Calculated properties

Zr6RuPt [I4/mmm] was studied in r²SCAN, where its L* equals 82, its CIELAB a* (+ red, − green) equals 0.00, its CIE b* equals 7 and its chroma (C*ab) equals 7.
Rb2SrPa2O7 [I4/mmm] was studied in r²SCAN, where its volume equals 18.4 Å³/atom.
Ti2Ir6B [Fm-3m] was studied in r²SCAN, where its calculated band gap including spin-orbit coupling equals 0.00 eV.
Within r²SCAN, MgRh4ZnAl2 [P4/mmm] is found to have an E_form of -0.88 eV/atom.